{"formula": "CsAuBr₂", "sg": "No. 129", "xc": "PBEsol+D3(BJ)", "remark": "without LO-TO splitting", "highest Γ-point phonon frequency [1/cm]": 184}